First-principles data

As measured, Hf (hcp, P63/mmc) has a band gap of 0 eV (a metal, no gap). MS0 gives hafnium (Im-3m) a calculated energy band gap of 0.0 eV.
vdW-DF-cx predicts that ordered Ba1.5Sr1.25Ca0.25Mg (C2/m) (remark: doubtful: it includes the strain energy of another functional's geometry) has a mixing enthalpy with respect to Immm Ba3Sr3Mg2 and Immm Ba3Ca3Mg2 of 0.088 meV per atom.
r²SCAN+SOC predicts that SrAu3Sn3 (Pmmn) has a mean density of states in a window of roughly ±0.4 eV centred on EF of 0.328 states/eV per atom.
HSEsol predicts that Ga1 Pt2 Zr2 (100) (C2/c) (film thickness 4.4 Å) has a calculated energy band gap of 0.0 eV.
HSE06+D3(BJ) gives a neutral Nb vacancy (site 1 of 2) in SnZrNb2S8 (P3m1) (48-atom cell, from the pure elements) (remark: doubtful: it includes the strain energy of another functional's geometry) an E_f of 4.7 eV.
PBEsol predicts that Cu2 Ga2 Se5 Zn1 (Cm) has an average volume per atom of 22 Å^3/atom.
SCAN+rVV10 gives Nb1 Pd1 Ta1 (100) (P4/nmm) (film thickness 6.5 Å) a mean density of states in a window of roughly ±0.2 eV centred on EF of 1.170 states/eV per atom.
r2SCAN predicts that Ge1 La6 Te5 (010) (C2/m) (film thickness 13.5 Å) has an average nearest-neighbour interatomic distance of 3.104 angstrom, a vertical distance between the film's topmost and bottommost nuclei of 11.68 angstrom and a smallest interatomic separation of 2.928 angstrom.
r2SCAN predicts that a neutral Ca-on-Y antisite in CaYAgS3 (P21/m) (24-atom cell) has a calculated maximum bandgap in the neighbourhood of the Fermi energy of 1.408 eV and a calculated energy of the lowest unoccupied state relative to the highest occupied state of 0.000 eV.
HSEsol predicts that Mn4 Ti1 V5 (110) (P4/mmm) (film thickness 8.1 Å) (remark: doubtful: it includes the strain energy of another functional's geometry) has a surface formation energy of 3.5 J/m².
r2SCAN gives Ir-site Rh in In1 Ir1 Y4 (F-43m) (substitution level 1/4) a mean density of states in a window of roughly ±0.4 eV centred on EF of 0.769 states/eV per atom.
HSE06 gives a neutral native Ti interstitial in Mg1 Ti1 Zr2 (P4/mmm) (relative to the pure elements, supercell of 36 atoms) (remark: doubtful: it includes the strain energy of another functional's geometry) an E_f of 2.1 eV.